Calculated properties

Mg3HgS4 (space group P-43m), +3% biaxial strain in the (110) plane by r2SCAN -> static k value 9.1
monoclinic Cs₂Ga₂As₂O (space group C2/m, #12) by PBEsol (remark: doubtful) -> static k value 12.7
Mg3HgSSe3 (space group Amm2) by SG4 (remark: doubtful) -> static k value 9.8
tetragonal NaLiIn₂Te₄ (space group I4̄, #82), +4.5% shear deformation between [001] and [100] by r2SCAN -> static k value 8.8
Rb4HgSb2 (space group R-3m) by PBEsol (remark: doubtful) -> static k value 8.6
cubic RbGaH₄ (space group F4̄3m, #216) by r2SCAN -> static k value 5.4
monoclinic Cs₃Rb₅S₄ (space group Pm, #6) by PBEsol -> static k value 10.0
cubic BeZn₃S₄ (space group P4̄3m, #215), uniaxial strain ∥ [001]: +1.6% by r2SCAN -> static k value 8.3
monoclinic Ga₂AlP₂As (space group Cm, #8) by r2SCAN -> static k value 11.2
orthorhombic Rb₂PN₅ (space group Fmmm, #69) by PBEsol -> static k value 7.4
trigonal NaPbIrH₆ (space group P3m1, #156) by LDA -> static k value 26.3
trigonal CdBeZn₂S₄ (space group P3m1, #156), +6.75% shear deformation between [11̄00] and [0001] by r2SCAN -> static k value 8.7
orthorhombic Li₃NbSe₂Te₂ (space group Cmm2, #35) by PBEsol -> static k value 5.0
tetragonal Li₂TlAlSe₄ (space group I4̄, #82), -1% biaxial strain parallel to (001) by PBEsol -> static k value 10.5
orthorhombic Sn₃SiO₈ (space group Immm, #71) by PBEsol -> static k value 15.3
monoclinic K₅NaO₂S (space group Cm, #8) by PBEsol (remark: doubtful) -> static k value 10.1